Simulation summary

Compound & Symmetry & Method & Heat of formation [eV/atom] \\
\hline
VIr$_{7}$ & #187 & DFT-PBEsol & -0.22 \\